compound & space group & case & functional & remark & result \\
\hline
orthorhombic Ba$_{2}$Ge & Pnma & sodium atom occupying a barium lattice site, site 4c at 0.15 0.25 0.58 & HSE06 & - & transition level ε(0/-1) measured from the VBM 0.00 eV; transition level ε(0/-1) measured down from the CBM 0.31 eV \\
tetragonal ordered ZnSn$_{0.5}$Si$_{0.5}$P$_{2}$ & I$\bar{4}$ & interstitial hydrogen atom & r2SCAN with HSE06 band edges & - & transition level ε(+1/-1) measured from the VBM 1.28 eV; transition level ε(+1/-1) measured down from the CBM 0.67 eV \\
defect chalcopyrite zinc aluminum telluride & - & interstitial tellurium & HSE06 & further charges may be stable & transition level ε(+2/0) measured from the VBM 0.63 eV; transition level ε(+2/0) measured down from the CBM 1.82 eV; transition level ε(0/-2) measured from the VBM 2.19 eV; transition level ε(0/-2) measured down from the CBM 0.25 eV \\
ordoñezite (zinc antimonate) & - & interstitial zinc & HSE06 & further charges may be stable & transition level ε(+2/+1) measured from the VBM 2.67 eV; transition level ε(+2/+1) measured down from the CBM 0.10 eV; transition level ε(+1/0) measured from the VBM 2.74 eV; transition level ε(+1/0) measured down from the CBM 0.03 eV \\